Simulation summary

amorphous Hf0.5Zr0.5O2 on amorphous SiO2, model's 8 Zr atoms bonded to seven O in the amorphous Hf0.5Zr0.5O2 in a stack
functional: PBEsol on HSE06 geometries
remark: atoms' shifts narrowly missed their lab check; one small model of the interface
average initial-state zirconium 3d core-level binding energy shift with respect to the mean line position within the amorphous Hf0.5Zr0.5O2: 0.07 eV
lowest value of the initial-state Zr 3d core-level shift (CLS) with the mean line inside the a-Hf0.5Zr0.5O2 layer taken as zero: -0.35 eV
maximum Zr 3d binding-energy shift in the initial-state approximation, referenced to the mean in the amorphous Hf0.5Zr0.5O2 interior: 0.63 eV

Hf0.5Zr0.5O2 on Si(001) with an interfacial SiO2 layer, model's 6 Zr atoms bonded to seven O in the amorphous Hf0.5Zr0.5O2 in a stack
functional: PBEsol on HSE06 geometries
remark: atoms' shifts narrowly missed their lab check; one small model of the interface
average initial-state zirconium 3d core-level binding energy shift with respect to the mean line position within the amorphous Hf0.5Zr0.5O2: -0.03 eV
lowest value of the initial-state Zr 3d core-level shift (CLS) with the mean line inside the a-Hf0.5Zr0.5O2 layer taken as zero: -0.32 eV
maximum Zr 3d binding-energy shift in the initial-state approximation, referenced to the mean in the amorphous Hf0.5Zr0.5O2 interior: 0.32 eV